Computed values

r2SCAN+rVV10 predicts that In2ErKBr6 (R3, No. 146) has an electron eff. mass (ab plane) of 1.4 m₀ and a me* along c of 0.88 m₀.
r2SCAN+rVV10 predicts that Pu2Li2Br7 (P-1, No. 2) has an electron mass in a direction 16° away from the perpendicular to the b–c plane of 47 m₀.
r2SCAN+rVV10 gives GaAgCl5 (C2/c, No. 15) a me* along c of 0.87 m₀.
DFT (r2SCAN) gives VSrKO4 (P2_12_12_1, No. 19) an electron effective mass along the a axis of 11 m₀, a me* along c of 19 m₀ and an electron effective mass me* along the b direction of 20 m₀.
r2SCAN+U gives TaUCaO6 (P-31c, No. 163) an electron eff. mass (ab plane) of 4.9 m₀ and a me* along c of 15 m₀.
r2SCAN+rVV10 predicts that ZrK4Te4 (P4_2/nmc, No. 137) has an electron eff. mass (ab plane) of 3.5 m₀ and a me* along c of 4.9 m₀.
r2SCAN+rVV10 gives SnPbBrCl3 (Cmcm, No. 63) a me* along c of 0.15 m₀ and an electron effective mass along the a axis of 2.4 m₀.
r2SCAN+rVV10 predicts that CaAgPaS4 (Imma) has an electron effective mass along the a axis of 3.0 m₀ and an electron effective mass me* along the b direction of 3.5 m₀.
r2SCAN+U predicts that V6O11F (Pm, No. 6) has an electron m* at 9° relative to the c axis of 1.2 m₀, an electron mass in a direction 9° away from the perpendicular to the b–c plane of 2.3 m₀ and an electron effective mass me* along the b direction of 2.5 m₀.
DFT (r2SCAN) predicts that ZnK2CsH5 (I4/mcm, No. 140) has an electron eff. mass (ab plane) of 0.68 m₀ and a me* along c of 0.58 m₀.
r2SCAN+U predicts that Pd3NiRb2F12 (C2, No. 5) has an effective electron mass at 21° to the ab-plane normal of 3.5 m₀ and an electron effective mass along [10−1] of 40 m₀.
DFT (r2SCAN) gives NbPrNaKO5 (P4/nmm, No. 129) an electron eff. mass (ab plane) of 0.77 m₀ and a me* along c of 1.2 m₀.
r2SCAN+rVV10 predicts that InSiTe (R-3m, No. 166) has an electron eff. mass (ab plane) of 0.11 m₀ and a me* along c of 7.1 m₀.
DFT (r2SCAN) gives Y2O3 (P21/m) an electron effective mass me* along the b direction of 0.68 m₀, an effective electron mass at 6° to the ab-plane normal of 1.0 m₀ and an electron effective mass in a direction tilted 6 degrees from the a axis of 1.9 m₀.
DFT (r2SCAN) gives CeSrNa2S4 (P2/m, No. 10) an electron effective mass me* along the b direction of 9.1 m₀.
r2SCAN+rVV10 predicts that Al2MgSe4 (P-42m, No. 111) has an electron eff. mass (ab plane) of 0.29 m₀ and a me* along c of 0.25 m₀.
r2SCAN+rVV10 predicts that ZrNa2Rb2Te4 (C222, No. 21) has an electron effective mass along the a axis of 1.3 m₀, an electron effective mass me* along the b direction of 2.0 m₀ and a me* along c of 3.5 m₀.
DFT (r2SCAN) gives MgAc2H8 (Imm2, No. 44) an electron effective mass me* along the b direction of 0.35 m₀, an electron effective mass along the a axis of 0.55 m₀ and a me* along c of 0.63 m₀.
DFT (r2SCAN) predicts that Np2ZnCaO8 (Cmmm, No. 65) has a me* along c of 1.7 m₀, an electron effective mass me* along the b direction of 14 m₀ and an electron effective mass along the a axis of 16 m₀.
r2SCAN+rVV10 predicts that AcKSeS (R3m, No. 160) has an electron eff. mass (ab plane) of 0.56 m₀ and a me* along c of 0.63 m₀.
r2SCAN+U predicts that Ba5Gd8Co4O21 (I4/m) has an electron eff. mass (ab plane) of 3.3 m₀ and a me* along c of 1.9 m₀.
r2SCAN+rVV10 gives C6H20N2O8P2 (P2_1/c, No. 14) an electron effective mass along the a axis of 0.85 m₀, an electron effective mass perpendicular to the ab plane of 2.5 m₀ and an electron effective mass me* along the b direction of 3.1 m₀.
r2SCAN+rVV10 predicts that RbSbS2 (P-1) has a conduction-band effective mass at 3° to the b direction of 0.31 m₀, an electron mass in a direction 3° away from the perpendicular to the b–c plane of 5.1 m₀ and an electron m* at 9° relative to the c axis of 6.3 m₀.
DFT (r2SCAN) gives Rb2Na2IrO4 (P21/c) an electron m* at 3° relative to the c axis of 25 m₀.
r2SCAN+rVV10 predicts that Sr6Br7Cl5 (Amm2, No. 38) has an electron effective mass along the a axis of 0.39 m₀, an electron effective mass me* along the b direction of 0.41 m₀ and a me* along c of 0.46 m₀.
r2SCAN+U predicts that orthorhombic FeNdO3 has an electron effective mass along the a axis of 2.8 m₀, an electron effective mass me* along the b direction of 7.8 m₀ and a me* along c of 8.9 m₀.
DFT (r2SCAN) gives EuSi(PO4)2 (C2/m) an electron effective mass me* along the b direction of 0.50 m₀, an effective electron mass at 17° to the ab-plane normal of 0.52 m₀ and an electron effective mass in a direction tilted 17 degrees from the a axis of 0.59 m₀.
r2SCAN+rVV10 gives C12H9Ag3As2N2O12 (P-1, No. 2) a me* (11° from [1−10]) of 4.7 m₀ and an electron effective mass in a direction tilted 20 degrees from the a axis of 31 m₀.
DFT (r2SCAN) gives Y2DyK3O6 (C2/m, No. 12) an effective electron mass at 2° to the ab-plane normal of 0.68 m₀ and an effective mass of electrons in the plane perpendicular to that direction of 0.69 m₀.
DFT (r2SCAN) gives Al2O3 (C2/m, No. 12) an electron mass in a direction 16° away from the perpendicular to the b–c plane of 0.40 m₀ and an effective mass of electrons in the plane perpendicular to that direction of 0.41 m₀.
DFT (r2SCAN) gives LiYCr2O8 (I-4m2) an electron eff. mass (ab plane) of 1.3 m₀ and a me* along c of 1.2 m₀.
r2SCAN+rVV10 predicts that ZnCa2BaSe4 (Cmcm, No. 63) has an electron effective mass along the a axis of 0.22 m₀, an electron effective mass me* along the b direction of 0.59 m₀ and a me* along c of 0.91 m₀.